DFT results

BiNiB3O7 (space group Aem2) / r2SCAN+U / average Bader charge of Bi 2.05 e / average Bader charge of Ni 1.35 e / average Bader charge of B 2.43 e / average Bader charge of O -1.53 e
Ga4 Si2 Sr3 (space group C2/m, monoclinic) / r2SCAN / stiffness coefficient c46 -9.2 GPa
C2 In1 Te1 Zr4 (space group P-6m2, hexagonal) / r2SCAN / zz component of the Te electric-field-gradient tensor in its principal axis system 11.9 ×10²¹ V/m² / η of the EFG at Te 0.00
Ga2 Se4 Zn1 (space group P-42m, tetragonal) / r2SCAN / calculated E_gap 1.68 eV; vs lab value: Ga2 Se4 Zn1 (phase not stated): band gap 2.2 eV (298 K, approximate)
Mo5 W7 (space group Cmmm, orthorhombic) / r2SCAN / interband ε_2 at 3 eV 24 / interband ε_2 at 5 eV 25
Al1 Ga1 Ni2 (space group P4/mmm, tetragonal) / r2SCAN / N(E_F) 0.40 per eV per atom
Al1 N1 Na3 O9 P3 (space group P213, cubic) / r2SCAN / valence-band separation E_v1 − E_v2 0.00 eV
Br6 In1 K3 Rb2 (space group C2/m, monoclinic) / HSE06 / calculated E_gap 4.06 eV
SrMgRh2Ge2 (space group P4mm) / r2SCAN / number of electrons in occupied 4d states per Rh atom 8.5 / barycentre of the filled part of the Rh 4d band referenced to the Fermi energy -3.06 eV / number of electrons in occupied 4s states per Ge atom 1.6 / barycentre of the filled part of the Ge 4s band referenced to the Fermi energy -9.04 eV / number of electrons in occupied 4p states per Ge atom 3.2 / barycentre of the filled part of the Ge 4p band referenced to the Fermi energy -3.33 eV
Ga1 Se8 Ti3 V1 (space group R3m, rhombohedral) / r2SCAN / avg. Bader vol. (Ga) 15.0 Å^3 / avg. Bader vol. (Ti) 10.0 Å^3 / avg. Bader vol. (V) 11.1 Å^3 / avg. Bader vol. (Se) 28.6 Å^3
Mg2 Ni1 O3 (space group P-3m1, trigonal) / r2SCAN+U / site-resolved magnetic moment (Ni) 1.69 μ_B
Ca2PdGa5 (space group Cmcm) / r2SCAN / reflectivity (450 nm) 60 % / reflectivity (550 nm) 62 % / reflectivity (633 nm) 62 % / reflectivity (650 nm) 63 %
Hf2ON2 (space group Cc) / r2SCAN / valence-band hole effective mass at an angle of 22° to the reciprocal axis c* 1.2 m_e / m*_h (∥ [10−1]) 2.1 m_e / hole effective mass along b 2.1 m_e
B4 Ca1 Ni4 (space group P42/n, tetragonal) / r2SCAN / volume per atom 10.4 Å³/atom
Pd5 Sb1 Sn1 (space group P4/mmm, tetragonal) / r2SCAN / d_NN(Pd–Sb) 2.66 Å / first-neighbor distance r(Pd–Pd) 2.83 Å / d_NN(Pd–Sn) 2.83 Å
Ca1 P2 S6 (space group C2/c, monoclinic) / HSE06 / calculated E_gap 3.11 eV